With DFT (LDA), we obtain for trigonal Fe$_3$Co$_2$Mn [P$\bar{3}$m1, no. 164] a calculated band gap of 0.0 eV.
Calculations on cubic Ba$_2$AlNbO$_6$ [Fm$\bar{3}$m, no. 225] with DFT-PBEsol yield a bulk modulus of 174 GPa.
Calculations on B2 HfCo [Pm$\bar{3}$m, no. 221] with DFT-PBE yield a mean Fermi velocity of 4.003 10⁵ m/s and a largest spin moment on one atom of 1.030 μB.
With DFT-PBEsol, we obtain for tetragonal WS$_2$ [P4$_2$/mnm, no. 136] a density of states within about 0.2 eV of the Fermi level of 0.527 states/eV per atom.
Calculations on AgAu2VO4 [C2/c] with DFT (r2SCAN) yield a net moment of 0.0 μB/atom.
With rSCAN, we obtain for Sr2ZrTiO6 [Pmm2] a calculated smallest direct gap of 3.259 eV.
Calculations on orthorhombic ordered In$_{0.25}$Sc$_{0.75}$N [Pmm2, no. 25] (+1% (001) biaxial strain) with DFT (r2SCAN) yield a calculated smallest direct gap of 1.836 eV.
Calculations on Sr2NbRuO6 [I4/m] with MACE-MPA-0 (machine-learned potential) yield a lowest optical phonon at the zone centre (negative if imaginary) of -45.14 cm⁻¹.